DFT results

DFT (PBE) predicts that the (0001) surface of WPb2 [P6222] (10.2 Å film) has a surface energy σ of 0.4 J m-2.
PBEsol+D3 gives the LiC (010) surface [Immm, #71] (12.1 Å thick film) (remark: doubtful: it includes the strain energy of another functional's geometry) a surface energy σ of 1.2 J m-2.
DFT (PBE) gives the Be$_2$CaCS (11$\bar{2}$0) surface [P3m1, #156] (5.1 Å thick film) a surface energy σ of 0.7 J m-2.
DFT-LDA predicts that the B27 titanium monosilicide (010) surface (7.3 Å thick film) (remark: doubtful: it includes the strain energy of another functional's geometry) has a surface energy σ of 2.3 J m-2.
PET-OMat-S (machine-learned potential) predicts that the AlCo$_2$ (11$\bar{2}$0) surface [P$\bar{3}$m1, #164] (7.9 Å thick film) has a surface energy σ of 2.1 J m-2.
DFT (PBEsol) gives the CsCNS (100) surface [Pnma, #62] (4.1 Å thick film) (remark: doubtful: it includes the strain energy of another functional's geometry) a surface energy σ of 0.1 J m-2.
Measurements on SrF2 (fluorite, Fm-3m) find a surface energy of 0.26 J/m² (controlled cleavage). r2SCAN meta-GGA gives the cubic strontium fluoride (110) surface [Fm$\bar{3}$m, #225] (8.2 Å thick film) a surface energy σ of 0.6 J m-2.
MACE-MPA-0 (machine-learned potential) gives the PdPtSi$_2$ (010) surface [P2$_1$/m, #11] (7.1 Å thick film) a surface energy σ of 1.4 J m-2.
DFT-LDA predicts that the hexagonal niobium disilicide (0001) surface (10.9 Å thick film) (remark: doubtful: it includes the strain energy of another functional's geometry) has a surface energy σ of 2.6 J m-2.
r2SCAN meta-GGA gives the (010) surface plane of CuSe$_2$ (copper diselenide) [Pnnm, #58] (15.3 Å thick film) (remark: doubtful: it includes the strain energy of another functional's geometry) a surface energy σ of 0.2 J m-2.
DFT (PBE) predicts that the ordered In$_{0.5}$Al$_{0.5}$Sb (11$\bar{2}$0) surface [R3m, #160] (6.8 Å thick film) has a surface energy σ of 0.4 J m-2.
DFT (PBEsol) predicts that the ordered Ga$_{0.5}$Al$_{0.5}$P (100) surface [P$\bar{4}$m2, #115] (17.5 Å thick film) (remark: doubtful: it includes the strain energy of another functional's geometry) has a surface energy σ of 1.0 J m-2.